Calculations on the band of the antisymmetric C-H stretch of CH2 bonded to C and N (the lower in wavenumber of 2 such; one mode per cell) at the reacting site after the step O-H* + Hf(NEtMe)4 → O-Hf(NEtMe)3* + HNEtMe on Si(100)-(2×1) surface made up of H–Si–Si–OH dimers with all OH groups on one side of the row (1.2 nm² cell) with r2SCAN+rVV10 (remark: not checked against measurements; this method's intensities are noisy on Si and Ge, and weak ones by twofold or more; the product may have lower forms) yield an out-of-plane IR intensity per cell of 7.0 km/mol. With PBEsol, we obtain for the band of the antisymmetric N-H stretch of hydrogen-bonded NH2 bonded to Si (the lower in wavenumber of 2 such; 3 modes per cell) at the reacting site after the step N-MoF5* + NH3 → N-MoF4(NH2)* + HF (earlier: MoF6 binds at N-H and loses F as HF; one surface proton had also moved) on β-Si3N4(0001) with 6.0 NH2 and 6.0 NH per nm² (1.5 nm² cell) (remark: not checked against measurements; the product may have lower forms; rough, from few k-points) an integrated IR absorption intensity per cell, summed over both in-plane polarisations of 440 km/mol. Calculations on the band of the C-N stretch of NH bonded to C and Hf (mixed with the bend of CH bonded to two C; one mode per cell) at the reacting site after the step OH* + aniline → NHPh* + H2O on hydroxylated monoclinic HfO2(-111), with 2.3 terminal OH and 2.3 bridging OH per nm² (1.3 nm² cell) with r2SCAN+rVV10 (remark: not checked against measurements; the product may have lower forms) yield an out-of-plane IR intensity per cell of 34 km/mol. With PBEsol, we obtain for the band of the antisymmetric Hf-Cl stretch of Cl bonded to Hf (mixed with the torsion of OH bonded to Si; one mode per cell) at the reacting site before the step O-HfCl3* + N2H4 → O-HfCl2(NHNH2)* + HCl (earlier: HfCl4 binds at O-H and loses Cl as HCl) on hydroxylated α-cristobalite SiO₂(101) (single silanols, 4.9 OH/nm²) (1.6 nm² cell) (remark: not checked against measurements; less sure, as it couples to atoms that were held) an out-of-plane IR intensity per cell of 3.2 km/mol.